PET-OMAD-S (machine-learned potential) predicts that Mg$_5$Y (Cmmm, #65) (+1.2% shear strain between [001] and [100]) has a min. optical phonon freq. at Γ (imag. as negative) of 135.7 1/cm.
DFT (PBEsol) gives YInN2 (I41/amd) a Debye temperature from elastic constants of 514.6 K.
r2SCAN meta-GGA predicts that WMoRhPt (Pmmm) has a lattice parameter a of 3.840 Å, a unit cell dimension b of 3.844 Å, a c-axis length of 4.027 Å, a density ρ of 16.14 g/cm3 and a mean nearest-neighbor separation of 2.717 Å.
PBEsol+DMFT predicts that paramontroseite vanadium dioxide (Pnma, #62) has a maximum long-time d-shell magnetic moment in the paramagnetic phase of 0.707 Bohr magnetons, a highest instantaneous on-site magnetic moment of the d electrons of 1.586 Bohr magnetons and a ratio of the quasiparticle effective mass to the band mass of 2.138.
HSE06 hybrid DFT gives Rb$_3$AuI$_2$ (I4/mmm, #139) a heat of formation of -1.20 eV/atom.
HISS predicts that GeSiCSn (Cc, #9) has a calculated band gap E$_g$ of 0.75 eV.
SevenNet-0+D3(BJ) (machine-learned potential) predicts that MgGa$_2$Se$_3$Te (P1, #1) (remark: without LO-TO splitting) has a maximum zone-center phonon frequency (no LO-TO splitting) of 276 1/cm.
r²SCAN+SOC predicts that IrZnIn2 (P63/mmc) has a heat of formation of -0.23 eV/atom.
DFT (PBEsol) gives Ag$_5$InF$_8$ (C2/m, #12) a calculated band gap E$_g$ of 0.27 eV.
r²SCAN+D3(BJ)-ATM gives AgCuMgSiSe4 (I-4) an atomic volume of 23.2 A^3/atom.
OFR2 gives NiRhAl$_2$ (P3m1, #156) a heat of formation of -0.26 eV/atom.
DFT-LDA predicts that AsP3Te6 (Cm) (remark: doubtful: it includes the strain energy of another functional's geometry) has a heat of formation of 0.09 eV/atom.
HSE06 hybrid DFT predicts that Ti$_3$W$_2$Zn (Cmmm, #65) (remark: doubtful: it includes the strain energy of another functional's geometry) has a heat of formation of 0.01 eV/atom.
DFT (PBEsol) predicts that Mg$_2$Se$_3$O (P2$_1$, #4) (on the lattice of Mg2S3O) (remark: without LO-TO splitting) has a maximum zone-center phonon frequency (no LO-TO splitting) of 523 1/cm.
HSE06 hybrid DFT gives Cd6Te3S2Se (Cm) an atomic volume of 30.7 A^3/atom.
r2SCAN meta-GGA gives WAl3 (P4/mmm) an isotropically averaged Drude plasma energy of 6.979 eV, an ω$_p$ (basal plane) of 7.526 eV, a Drude plasma energy ħω_p along the c axis of 5.733 eV, a direction-averaged ρλ of 9.306 10⁻¹⁶ Ω m², a ρ$_{0λ}$ within the basal plane of 8.153 10⁻¹⁶ Ω m² and a (ρλ)_c of 12.97 10⁻¹⁶ Ω m².